Calculated properties

elpasolite Cs2NaSbCl6, neutral Cs vacancy defect, 30-atom supercell, referenced to the pure elements by SevenNet-l3i5+D3(BJ) (machine-learned potential) => defect formation energy 4.01 eV
WRh$_3$ (space group P6$_3$/mmc, #194), rhodium-site niobium, 1 out of 18 by r²SCAN => substitution energy 0.50 eV
Ti$_2$CoZn (space group P4/mmm, #123), zinc-site nickel, 1 out of 8 by r²SCAN => lattice constant a 3.039 Å, lattice constant c 6.148 Å, mean distance from the doped site to its 14 nearest neighbours 2.831 Å, change in volume per atom 1.229 %
PbSnTe$_2$ (space group R3m, #160), neutral antisite tin on the lead sublattice, 28-atom supercell by HSE06 => calculated widest gap near the Fermi level 0.787 eV, calculated gap between filled and empty levels 0.787 eV
Ti$_5$Co$_4$Pd (space group P4/mmm, #123), cobalt-site zinc (13-fold site), 1 out of 16 by PET-OMat-S (machine-learned potential) => substitution energy 0.61 eV
GaAl4NAs4 (space group Cm), neutral N vacancy, 50-atom cell by r²SCAN => mean outward shift of the defect site's first shell of neighbours 0.124 Å, largest shift of a host atom 0.496 Å
rock-salt VN (space group Fm-3m) by r²SCAN => density of states within about 0.4 eV of the Fermi level 0.819 states/eV per atom
Zr$_6$PdTe$_2$ (space group P31m, #157), neutral missing zirconium atom (11-fold site), 27-atom supercell by r2SCAN+SOC => density of states within about 0.4 eV of the Fermi level 0.706 states/eV per atom
LaAgSb2 (space group P4/nmm), (100) surface, 6.6 Å film by WC (remark: doubtful) => density of states within about 0.2 eV of the Fermi level 0.609 states/eV per atom
Mn$_3$TeO$_8$ (space group C2/m, #12) by r2SCAN+rVV10 (remark: not the ground state) => spin polarisation near the Fermi level 96.94 %
Ag2InNiF8 (space group P2/m) by r²SCAN => density of states within about 0.4 eV of the Fermi level 0.287 states/eV per atom, spin polarisation near the Fermi level 55.11 %, largest spin moment on one atom 1.565 μB
Ba$_3$NiO$_5$ (space group I4/mcm, #140), oxygen-site sulfur (next to 6 Ba), 1 out of 20 by PBEsol => density of states within about 0.4 eV of the Fermi level 0.611 states/eV per atom, spin polarisation near the Fermi level -20.16 %, net spin moment of the cell 15.84 μB, largest spin moment on one atom 1.860 μB
Ga$_3$Al$_2$P$_4$Sb (space group Cm, #8) by HISS => mean electron mass 0.35 m_e
AuAgSn$_4$ (space group C2/m, #12), tin-site arsenic, 1 out of 16 by HSE06 => density of states within about 0.4 eV of the Fermi level 0.365 states/eV per atom
Hf$_3$Zr$_3$AuSb$_2$ (space group P-62m, #189), (10-10) slab, 6.7 Å thin film by HSE06 => calculated band gap 0.00 eV
Mg$_2$Sc$_2$MnS$_6$, (110) thin film, around 10 Å in thickness, indices relative to the ordered structure's axes by mBEEF => net moment 0.45 μB/atom
HfIrCoIn (space group F-43m, #216), cobalt-site rhodium, 1 out of 8 by HSE06 => density of states within about 0.4 eV of the Fermi level 0.252 states/eV per atom, spin polarisation near the Fermi level 59.94 %, net spin moment of the cell 8.312 μB, largest spin moment on one atom 1.780 μB
Mg2C (space group Fm-3m), (111) surface, 18.8 Å film by r²SCAN => ionization energy 3.02 eV
Al$_{11}$InSb$_{12}$ (space group Cm, #8) by SOGGA (remark: doubtful: it includes the strain energy of another functional's geometry) => energy of mixing from InSb and AlSb in the Cmcm structure 9.077 meV/atom
ordered Sr$_{0.5}$Ca$_{1.5}$Ge (space group Pmc2$_1$, #26), (110) slab, 4.3 Å thin film by HSEsol+SOC => calculated band gap 0.00 eV
ordered In$_{0.25}$Al$_{0.75}$P (space group Pm, #6), aluminum-site silicon (site 2 of 3), 1 out of 12 by r²SCAN => calculated widest gap near the Fermi level 1.795 eV, calculated gap between filled and empty levels 0.000 eV
Ba2MgBi2 (space group Cmc21), (110) surface, 4.8 Å film by HSEsol => calculated smallest direct gap 1.419 eV
In$_3$GaTeSe$_3$, 2D sheet by PBEsol+D3(BJ) (remark: doubtful: it includes the strain energy of another functional's geometry) => energy of mixing from In3GaSe4 and In3GaTe4 as such sheets 9.033 meV/atom
Pd$_4$AuSn (space group C2/m, #12), (110) slab, 7.1 Å thin film by r²SCAN => calculated band gap 0.00 eV